Calculations on an O atom (bonded to 2 In and 1 Ga; 2.87 Å from the defect) at interstitial H (charge +1; as a hydroxyl; nearest metals Ga at 2.5 Å, In at 2.7 Å, Ga at 2.9 Å, In at 3.1 Å and Zn at 3.1 Å) in amorphous InGaZnO$_{4}$ cooled from the melt at 3 K/ps with LAK on r2SCAN geometries (remark: such values missed their lab check; a learned potential made the glass) yield a ¹⁷O quadrupolar coupling constant C_Q of 4.72 MHz.
Calculations on a Zn atom (bonded to 4 O; 2.55 Å from the defect) at interstitial H (charge -1; as a hydroxyl; nearest metals Zn at 2.3 Å, In at 2.4 Å, Zn at 2.5 Å, Zn at 2.6 Å and In at 3.1 Å) in In-Zn-O in the amorphous phase (In:Zn at. ratio 1:2) with r2SCAN meta-GGA (remark: such values missed their lab check; a learned potential made the glass; it may ionize in a larger cell; metals trap two of the electrons, and in HSE06 such forms are almost never as stable as charge +1; includes a lasting rearrangement of the glass) yield a ⁶⁷Zn quadrupole coupling constant (C_Q) of 23.9 MHz and a quadrupolar asymmetry parameter η$_{Q}$ of 0.25.
With CCSD(T)//ωB97X-D3(BJ), we obtain for gaseous Ti(OMe)4 (name: tetramethoxotitanium) (remark: not checked against measurements) a VIE of 9.82 eV, an IP_ad of 8.92 eV and an EA (adiabatic) of 0.23 eV.
With r2SCAN molecular dynamics, we obtain for the recoil ejection of SiH from the surface of (0001) surface of β-Si$_{3}$N$_{4}$ bearing 6.0 Si-H and 6.0 NH per nm² (kick along the outward normal to the group SiH as a whole, which has 3 Si-N bonds to the surface and whose Si lies 1.16 Å below the highest atom, 1.50 nm² cell at 0 K, one trajectory after a recoil of 19.9 eV) (remark: may be off, as the trajectory didn't conserve energy well) an off-normal angle of the SiH$_{2}$(NH) trajectory as it gets clear of the surface of 59 deg, a lateral kinetic energy of SiH$_{2}$(NH) as it clears the surface of 0.60 eV, an internal kinetic energy E$_{kin}$,int of SiH$_{2}$(NH) on clearing the surface of 1.98 eV, a kinetic energy of the substrate when the SiH$_{2}$(NH) group clears the surface of 3.46 eV and a max. displacement in the slab as the SiH$_{2}$(NH) group gets clear of 1.04 Å.
With r2SCAN + Landauer transport, we obtain for Cl at the Σ9 (221)[1-10] symmetric tilt grain boundary in bcc W (substituting for W, 1.11 solute atoms per nm²) (remark: this method missed its lab check on pure metals' clean boundaries; may not be converged) a Δγ$_{GB}$ (specific resistance change from the clean GB) of 0.15 fΩ m², an areal resistance of 2.00 fΩ m², a mean electron reflectance of 62.4 % and a G/A (Landauer) of 0.3129 ×10¹⁵ S/m².
Calculations on the decomposition of adsorbed Ta(NH$_{2}$)I$_{5}$ to adsorbed Ta(NH$_{2}$)I$_{4}$ and adsorbed I on the nitrogen-terminated (10$\bar{1}$1) face of ε-TaN with optB88-vdW//rev-vdW-DF2 (remark: this method puts whole depositions too far uphill) yield a ΔE of reaction with adsorbates at infinite separation of -3.64 eV.
Calculations on the reaction AlCl3(g) → AlCl2* + Cl* (dissociative adsorption; AlCl2 goes to the In atom and Cl to the N atom) at two bonded surface atoms (bare In and bare N) on InN(11$\bar{2}$0) clean surface (1.40 nm² cell) with rev-vdW-DF2//r2SCAN+rVV10 (remark: r2SCAN+rVV10 missed its lab check on barriers; a lower path may exist) yield a forward reaction barrier from the adsorbed state of 2.93 eV, an apparent activation energy (TS relative to the separated reactants) of -0.48 eV and a reverse activation energy of 0.32 eV.
With r2SCAN on HSE06 geometries, we obtain for a Zr$_{\mathrm{Y}}$-Hf$_{\mathrm{Y}}$ pair in cubic Y$_{2}$O$_{3}$ (space group Ia$\bar{3}$) (charge +1, spin 1/2, on the Y site with 6 O at a mean 2.28 Å and the Y site with 6 O at a mean 2.28 Å, about C1 symmetry, nucleus: O with 1 Zr at 2.26 Å and 3 Y at 2.28 to 2.36 Å, 2.26 Å from the atom with the most spin) an oxygen-17 quadrupole coupling constant (QCC) of -1.65 MHz and a Voronoi spin population of the atom of 0.014 electrons.
Calculations on an ordered monolayer of the carboxylic acid C9H18O2 (R-COOH → RCOO* + H*, R = octyl, H* on a surface anion) on unpassivated (10$\bar{1}$0) face of wurtzite ZnO (2.98 molecules per nm², 1 per cell) with rev-vdW-DF2 yield a number of tail bonds in the gauche conformation of 0 per cell, a number of adsorbate–surface bonds averaged over the molecules of 2 per molecule and a mean molecule–substrate oxygen–zinc bond distance of 2.02 Å.
With HSE06 hybrid DFT, we obtain for N on O's site next to Zr on Hf's site in monoclinic HfO2 (space group P21/c) (charge 0, spin 1/2, on the O site with 3 Hf at a mean 2.08 Å, about C1 symmetry, nucleus: Zr with 6 O at 2.04 to 2.25 Å and 1 N at 2.19 Å, part of the defect, 2.19 Å from the atom with the most spin) (remark: this charge is never the stable one; the isotropic part is numerically unsure by about 3 MHz; the isotropic part lacks core polarization) a zirconium-91 principal hyperfine coupling (smallest in magnitude) of 8.88 MHz, a ⁹¹Zr hyperfine interaction tensor eigenvalue of second-largest magnitude of 9.97 MHz and an A(⁹¹Zr) principal value (largest in magnitude) of 11.1 MHz.
With r2SCAN ΔSCF on HSE06 geometries, we obtain for an O atom (bonded to 2 Si at 1.61 to 1.62 Å with an angle of 153°; 2.5 Å from the defect's centre; 4.9 Å into the amorphous SiO2 from the other interface) at an O vacancy (charge 0; 5.5 Å into the amorphous SiO2 from the interface) in a stack of film of SiO$_{2}$ on (110) Si$_{0.75}$Ge$_{0.25}$ fully strained to Si (remark: atoms' shifts narrowly missed their lab check; one small model of the interface) an O 1s core-level shift with respect to the mean binding energy in the interior of a-SiO$_{2}$ without the defect of -0.10 eV.
With r2SCAN + one-dimensional multiphonon theory with HSE06 coupling, we obtain for a Ti$_{\mathrm{Si}}$-Ge$_{\mathrm{Si}}$ pair in 4H-SiC (on the hexagonal site of Si and the quasi-cubic site of Si, net spin 0 μB at charge 0 and 1 μB at charge -1) (remark: the pair isn't bound at some charges; one charge would lose its carrier to a band; such values missed their lab check badly, and real capture can be far faster) a direct multiphonon-emission cross section for conduction-band electron capture at room temperature, q = 0 of 5e-20 cm².
Calculations on the transition state of the gas-phase abstraction Zn(CH3)2 + O → Zn(CH2)(CH3) + OH (triplet path) with ωB97X-D3(BJ) yield a spin density summed over the first reactant's atoms of 1.43.
With transition-state theory on r2SCAN+rVV10, we obtain for a single Ag adatom on two layers of pseudomorphic Ag on Mo(110) (remark: not checked against measurements; a lower route may have been missed; the added element's arrangement is assumed; the prefactor is assumed, and may be tenfold off) an exchange rate per path with a surface atom at 25 °C of 0.014 s⁻¹, an exchange rate per path with a surface atom at 100 °C of 10 s⁻¹, an exchange rate per path with a surface atom at 250 °C of 17000 s⁻¹ and an exchange rate per path with a surface atom at 400 °C of 1.1e+06 s⁻¹.
With HISS, we obtain for P on Si's site with added H near the interface of HfSiO4 on Si(001) (3.2 Å into the Si from interface 1, the upper (001) face of Si against HfSiO4) (remark: one site in one model; shallow levels aren't counted; its depth differs with its charge) a thermodynamically stable charge state with the Fermi level at the Si valence band maximum of 2 e and a stable defect charge at the n-type limit of the Si gap (E$_{F}$ = E$_{CBM}$) of 0.00 e.
With PBEsol ΔSCF on HSE06 geometries, we obtain for an O atom (bonded to 3 La at 2.29 to 2.57 Å; 2.2 Å from the defect's centre; 5.2 Å into the amorphous La2O3 from the interface) at an O vacancy (charge +2; 3.5 Å into the amorphous La2O3 from the interface) in a stack of a-La$_{2}$O$_{3}$/a-HfO$_{2}$ stack (remark: atoms' shifts narrowly missed their lab check; one small model of the interface; includes a wider rearrangement of the stack) an O 1s core-level shift with respect to the mean binding energy in the interior of a-La$_{2}$O$_{3}$ without the defect of -0.15 eV, an initial-state (IS) core-level shift ΔE$_{IS}$ of O 1s, with the mean binding energy inside the defect-free amorphous La$_{2}$O$_{3}$ taken as zero of -0.01 eV and a screening contribution to the O 1s binding-energy shift with respect to the average inside the a-La$_{2}$O$_{3}$ without the defect of -0.14 eV.
Calculations on wz-AlN:Sr,Hf with 12.5% Sr and 12.5% Hf as percentages of all cation sites (stress-free, one quasi-random Al36Sr6Hf6N48 cell, single domain) with HSE06 hybrid DFT (remark: not checked against measurements) yield an elastic modulus C11 of 281 GPa, an elastic modulus C12 of 126 GPa, an elastic modulus C13 of 108 GPa, an elastic modulus C33 of 258 GPa and an elastic modulus C44 of 83 GPa.
Calculations on an Y$_{\mathrm{Al}}$-Ca$_{\mathrm{Al}}$ pair in alpha-Al$_{2}$O$_{3}$ (charge 0, spin 1/2, about C1 symmetry, nucleus: Y with 8 O at 2.07 to 3.00 Å, part of the defect, 4.13 Å from the atom with the most spin) with r2SCAN on HSE06 geometries yield a Voronoi spin population of the atom of 0.012 electrons.
Calculations on Al(iPr-amd)(C2H5) adsorbed on Al-terminated NiAl(100) (iPr-amd: N,N'-diisopropylacetamidinate) with rev-vdW-DF2 yield a ΔΦ$_{ads}$ at an area of 1.49 nm² per adsorbate of -0.70 eV and an ω$_{max}$ of the adsorbate (harmonic) of 3058 cm⁻¹.
With LAK on r2SCAN geometries, we obtain for an O atom (bonded to 1 In and 2 Zn; 3.83 Å from the defect) at an O vacancy with one H 2.3 Å away (charge -1; as H on metal; the missing O was bonded to 2 In and 1 Zn; the metals nearest to the vacant site are In at 1.6 Å, In at 1.8 Å, Zn at 2.3 Å, Zn at 2.8 Å and Zn at 3.3 Å) in amorphous multicomponent oxide with In, Ga and Zn cations in a mole ratio of 2:1:2 (remark: such values missed their lab check; a learned potential made the glass; metals trap two of the electrons, and in HSE06 such forms are almost never as stable as charge +1) a ¹⁷O quadrupolar coupling constant C_Q of 4.41 MHz.
With LAK on r2SCAN geometries, we obtain for an O atom (bonded to 4 In; 3.09 Å from the defect) at an O vacancy with one H 2.1 Å away (charge -1; as H on metal; the missing O was bonded to 3 In; the metals nearest to the vacant site are In at 1.6 Å, In at 1.8 Å, In at 2.1 Å, In at 3.6 Å and In at 3.8 Å) in In$_{2}$O$_{3}$ in the amorphous state (remark: such values missed their lab check; a learned potential made the glass; it may ionize in a larger cell; metals trap two of the electrons, and in HSE06 such forms are almost never as stable as charge +1) a ¹⁷O quadrupolar coupling constant C_Q of -1.78 MHz.
With HSE06 hybrid DFT, we obtain for a Zr$_{\mathrm{Al}}$-Ti$_{\mathrm{Al}}$ pair in wurtzite AlN (space group P6$_{3}$mc) (charge -1, spin 1/2, about Cs symmetry, nucleus: N with 3 Al at 1.87 to 1.89 Å, 1 Ti at 2.09 Å and 1 Zr at 2.59 Å, 2.59 Å from the atom with the most spin) (remark: the ground state is unsure) a principal component of A(¹⁴N) with the smallest absolute value of 2.43 MHz, a principal component of A(¹⁴N) with the second-largest magnitude of -3.21 MHz, a largest-magnitude principal value of the ¹⁴N hyperfine tensor of -3.63 MHz and a core-polarization contribution to the ¹⁴N isotropic hyperfine coupling constant of -0.73 MHz.
Calculations on Ti at the coincidence interface of Mo(110) with two sheets of graphene (one solute atom per 1.12 nm², matched at 16:22 surface cells, rotated by 6.2°, graphene strained by -0.1% and -2.6%) with rev-vdW-DF2 (remark: the same calculation in r2SCAN missed its lab check; an idealized interface, with no sites tried inside the graphene) yield a ΔW$_{sep}$ per solute atom (Rice-Wang), solute on the Mo fracture surface, negative for embrittlement of 0.38 eV.
With DFT (PBEsol), we obtain for Al$_{3}$Sc (space group Pm$\bar{3}$m) (L12 structure, under a constant hydrostatic tension of 2 GPa, in shear on (111) along [11-2], other stresses relaxed, stress and strain counted from the hydrostatic state) a shear force per unit deformed area at 1.4% shear strain of 1.03 GPa, a shear force per unit deformed area at 3.5% shear strain of 2.46 GPa, a shear force per unit deformed area at 7% shear strain of 4.40 GPa, a shear force per unit deformed area at 10.5% shear strain of 5.51 GPa, a shear force per unit deformed area at 12.2% shear strain of 5.64 GPa and a shear force per unit deformed area at 13.1% shear strain of 5.66 GPa.
Calculations on a Ga atom (bonded to 5 O; 3.66 Å from the defect) at an O vacancy holding one H (charge -1; as H on metal; the missing O was bonded to 3 In and 1 Ga; nearest metals Ga at 1.8 Å, In at 2.2 Å, In at 2.4 Å, In at 2.7 Å and Ga at 2.8 Å) in amorphous In-Ga oxide (In:Ga = 1:2) with r2SCAN meta-GGA (remark: such values missed their lab check; a learned potential made the glass; metals trap two of the electrons, and in HSE06 such forms are almost never as stable as charge +1; includes a lasting rearrangement of the glass; the sign means little, as η is near 1) yield a NQCC C_Q for Ga-71 of 8.4 MHz and a quadrupolar asymmetry parameter η$_{Q}$ of 0.96.
Calculations on the aqueous cleavage of the Si-O bond of Si(OH)F2-OSiH3 (a cluster model of SiO2) by acid hydrolysis with H3O⁺ (4 further explicit waters, etchant at 1 mol/L, associative path) with PBE0-D3(BJ)/SMD//B3LYP-D4 (remark: this method missed its lab check; the change with temperature is unreliable; probably too high, as the hydronium must stay beside the bond) yield a log10 of the reaction rate per bond in 1/s from the Eyring equation at 80 °C with 1 M etchant of 2.1 and a log10 of the reaction rate per bond in 1/s from the Eyring equation at 160 °C with 1 M etchant of 2.2.
With HSE06 on r2SCAN geometries, we obtain for a Ga atom (bonded to 4 O at 1.81 to 1.86 Å) (the higher in coupling of 2 such) in amorphous Ga-Zn oxide (Ga:Zn = 5:1) (defect-free, quenched sample 6) (remark: such values missed their lab check; a learned potential made the glass; the sign means little, as η is near 1) a NQCC C_Q for Ga-71 of 14.9 MHz.
With r2SCAN+rVV10, we obtain for the reaction O-InMe(dmp)* + O3 → O-In(dmp)(OOOMe)* (oxidant's insertion; following O-H* + InMe2(dmp) → O-InMe(dmp)* + CH4; the grafted In is bonded to one O of the surface; dmp = 3-dimethylaminopropyl) on hydroxylated α-cristobalite SiO$_{2}$(101) with 4.9 single silanols per nm² (1.63 nm² cell) a zero-point energy correction to the reaction energy from the separated reactants to the product of 0.16 eV.
Calculations on the gas-phase formation of WHCl$_{5}$ and GeH$_{3}$Cl from WCl$_{6}$ and GeH$_{4}$ via ligand exchange with transition-state theory with Eckart tunneling on CCSD(T)//ωB97X-D3(BJ) (remark: not checked against measurements; part of the path wasn't followed, so the barrier may be higher; its basis overbinds saddles with such heavy atoms, so the barrier is probably too low) yield a log₁₀[k$_{∞}$(100 °C)/(cm³ molec⁻¹ s⁻¹)] of -26.0, a log₁₀[k$_{∞}$(200 °C)/(cm³ molec⁻¹ s⁻¹)] of -23.1, a log₁₀[k$_{∞}$(300 °C)/(cm³ molec⁻¹ s⁻¹)] of -21.2 and a log₁₀[k$_{∞}$(400 °C)/(cm³ molec⁻¹ s⁻¹)] of -19.8.
With r2SCAN+rVV10, we obtain for the reaction Ge-Se + NH3 → Ge-NH2 + H-Se of one molecule with one Ge-Se bond in amorphous GeSe2 (at one 2.37 Å bond picked for a low transition state, with the attacked Ge bonded to 4 Se, and the leaving Se to 2 Ge at an angle of 101° to the bond) (remark: a learned potential made the glass) a zero-point correction ΔE$_{ZPE}$ for the intact molecule adjacent to the bond before reaction (vs. isolated molecule and pristine glass) of 0.11 eV and a zero-point vibrational energy correction to the reaction energy (isolated molecule and bare glass as reactants) of -0.03 eV.
With r2SCAN meta-GGA, we obtain for C-on-O substitutional defect near the amorphous HfO$_{2}$/amorphous InGa$_{3}$Zn$_{2}$O$_{8}$ heterointerface (0.1 Å into the amorphous HfO2 from interface 1) (remark: one site in one model; a metastable level in HSE06; includes a wider rearrangement of the stack; its depth differs with its charge; the same calculation in HSE06 missed its lab check) a (+3/+2) charge transition level above the VBM of amorphous InGa$_{3}$Zn$_{2}$O$_{8}$ of 1.62 eV.
Calculations on the reaction Al-O + H2 → Al-H + H-O of one molecule with one Al-O bond in amorphous Al3O3N (at one 1.78 Å bond picked for a low product, with the attacked Al bonded to 4 O and 1 N, and the leaving O to 3 Al at angles of 131° and 134° to the bond, before the molecule comes) with r2SCAN+rVV10 (remark: a learned potential made the glass) yield a QTAIM charge of the attacked Al center of 2.49 e and an atoms-in-molecules (AIM) net charge of the leaving oxygen of -1.66 e.